Calculated properties

gaseous CoCl2(OMe2) (name: dichloro(dimethyl ether)cobalt) was studied in PBE0-D3(BJ)//ωB97X-D3(BJ) (remark: not checked against measurements), where its ionisation energy (vertical) equals 9.34 eV, its adiabatic ionisation potential (AIP) equals 8.91 eV, its EA (vertical) equals 1.28 eV, its adiabatic electron affinity for forming the anion as weakly bound fragments equals 1.80 eV and its VDE (fragmented anion, loosely held together) equals 2.74 eV.
gaseous CH2Br (name: bromomethyl radical) was studied in CCSD(T)//ωB97X-D3(BJ) (remark: not checked against measurements), where its ionisation energy (vertical) equals 8.62 eV, its EA (vertical) equals 0.20 eV, its adiabatic electron affinity EA_ad equals 0.90 eV and its vertical detachment energy of the anion equals 1.78 eV.
Within ωB97M-V//ωB97X-D3(BJ), gaseous ZnCl (name: zinc monochloride) (remark: not checked against measurements) is found to have an ionisation energy (vertical) of 8.98 eV, an adiabatic ionisation potential (AIP) of 8.87 eV, an EA (vertical) of 1.91 eV, an adiabatic electron affinity EA_ad of 2.16 eV and a vertical detachment energy of the anion of 2.57 eV.
Within B2GP-PLYP-D3(BJ)//ωB97X-D3(BJ), gaseous InMe2(NC4H8) (name: dimethyl(pyrrolidino)indium) (remark: not checked against measurements) is found to have an ionisation energy (vertical) of 7.41 eV, an adiabatic ionisation potential (AIP) of 6.73 eV, an adiabatic electron affinity EA_ad of 0.31 eV and a vertical detachment energy of the anion of 1.05 eV.